Simulation summary

| crystal | space group | theory | remark | ΔEf [eV atom⁻¹] |
|---|---|---|---|---|
| Ca2HgO2Br2 | C2/m | MACE-MPA-0+D3(BJ) (machine-learned potential) | - | -2.17 |
| Sc2CrAg | P4/mmm | r²SCAN | doubtful: it includes the strain energy of another functional's geometry | -0.03 |
| Co2Ni2In2BiSb | Pm | r²SCAN | - | 0.06 |
| In2Al2P3Sb | Cm | PBEsol+D3 | - | -0.29 |
| Zr2B3 | Cmcm | PBEsol | - | -0.94 |
| PbCu3S2Se2 | Fmm2 | r²SCAN | - | -0.32 |
| B2AsBi | R3m | r²SCAN | - | 0.47 |
| FePdSe4 | R-3 | PET-OMat-S (machine-learned potential) | - | -0.27 |
| Y3Ni2CuAl3 | P-62m | PBEsol | - | -0.56 |
| YMn2PbSi | I4mm | LDA | not the ground state | -0.20 |
| Ta3MoW2C3 | P3m1 | RPA@r2SCAN | - | -0.40 |
| Hg3PbTe4 | P-43m | WC | - | -0.11 |